Crystal & Symmetry & Case & Theory & Peak n-type ZT at 600 K with the lattice thermal conductivity scaled from 300 K \\
\hline
In2AsP & P-4m2 & - & derived from AMSET without the carriers' screening of phonons (r2SCAN's bands fitted to HSE06's, with spin-orbit coupling), and from the phonons' Boltzmann equation (r2SCAN+rVV10) & 0.040 \\
BaZrTe3 & Pnma & temperature: 300 & derived from AMSET without the carriers' screening of phonons (r2SCAN's bands fitted to HSE06's, with spin-orbit coupling), and from the phonons' Boltzmann equation (r2SCAN+rVV10) & 1.03 \\
InSbTe & Pnma & temperature: 300 & derived from AMSET without the carriers' screening of phonons (r2SCAN's bands fitted to HSE06's, with spin-orbit coupling), and from the phonons' Boltzmann equation (r2SCAN) & 0.41 \\
Pd3As2Se4 & C2/c & temperature: 300 & derived from AMSET without the carriers' screening of phonons (r2SCAN's bands fitted to HSE06's, with spin-orbit coupling), and from the phonons' Boltzmann equation (r2SCAN+rVV10) & 0.54 \\
Ag3Cu8AuO6 & P-1 & - & derived from AMSET without the carriers' screening of phonons (r2SCAN's bands fitted to HSE06's, with spin-orbit coupling), and from the phonons' Boltzmann equation (r2SCAN+U) & 0.55 \\
KSnSb & P63mc & temperature: 300 & derived from AMSET without the carriers' screening of phonons (r2SCAN's bands fitted to HSE06's, with spin-orbit coupling), and from the phonons' Boltzmann equation (r2SCAN) & 1.28 \\
Na2AuAs & Cmcm & temperature: 300 & derived from AMSET without the carriers' screening of phonons (r2SCAN's bands fitted to HSE06's, with spin-orbit coupling), and from the phonons' Boltzmann equation (r2SCAN+rVV10) & 0.94 \\
sulvanite-type Cu3VTe4 & - & temperature: 300 & derived from AMSET without the carriers' screening of phonons (r2SCAN's bands fitted to HSE06's, with spin-orbit coupling), and from the phonons' Boltzmann equation (r2SCAN) & 0.71 \\
TlNbSe3 & P212121 & temperature: 300 & derived from AMSET without the carriers' screening of phonons (r2SCAN's bands fitted to HSE06's, with spin-orbit coupling), and from the phonons' Boltzmann equation (r2SCAN+rVV10) & 0.55 \\
CaLa2CeN4 & C2/m & temperature: 300 & derived from AMSET without the carriers' screening of phonons (r2SCAN's bands fitted to HSE06's, with spin-orbit coupling), and from the phonons' Boltzmann equation (r2SCAN) & 0.47 \\
ScSiTe3 & R-3 & temperature: 300 & derived from AMSET without the carriers' screening of phonons (r2SCAN's bands fitted to HSE06's, with spin-orbit coupling), and from the phonons' Boltzmann equation (r2SCAN+rVV10) & 0.44 \\
Ra2AuP & Fm-3m & temperature: 600, bands: hse06, carriers: electrons, doping: 19 & derived from AMSET without the carriers' screening of phonons (r2SCAN's bands fitted to HSE06's, with spin-orbit coupling), and from the phonons' Boltzmann equation (r2SCAN+rVV10) & 1.83 \\
TlSe-type TlInSe2 & - & temperature: 300 & derived from AMSET without the carriers' screening of phonons (r2SCAN's bands fitted to HSE06's, with spin-orbit coupling), and from the phonons' Boltzmann equation (r2SCAN+rVV10) & 0.43 \\
HgZn2S3 & Fdd2 & - & derived from AMSET without the carriers' screening of phonons (r2SCAN's bands fitted to HSE06's, with spin-orbit coupling), and from the phonons' Boltzmann equation (r2SCAN) & 0.2 \\
chalcopyrite MgSnAs2 & - & temperature: 300 & derived from AMSET without the carriers' screening of phonons (r2SCAN's bands fitted to HSE06's, with spin-orbit coupling), and from the phonons' Boltzmann equation (r2SCAN+rVV10) & 0.080 \\